Simulation summary

r²SCAN on HSE06 geometries gives the Cr_In defect in bixbyite indium sesquioxide (charge +2, spin 1/2, on the In site with 6 O at a mean 2.19 Å, about C2 symmetry, nucleus: In with 6 O at 2.16 to 2.33 Å, 3.73 Å from the atom with the most spin, mean of 2 alike) a ¹¹⁵In nuclear quadrupole coupling constant of 171 MHz and a Voronoi spin population of the atom of 0.001 electrons.